{"formula": "reaction MoH2(EtCp)2* → MoH2(cyclo[C(CHCH3)CHCHCHCH])(EtCp)* + H* on Mo(110) precovered with 9.1 H per nm²", "case": "A = 1.75 nm²", "xc": "harmonic transition-state theory on rev-vdW-DF2", "remark": "this method missed its lab check on clean surfaces' barriers; may be too fast, as any rise to the separated fragments isn't counted", "common logarithm of the reaction probability per surface collision from the gas phase at 300 °C, layer blocking not included": 0.0}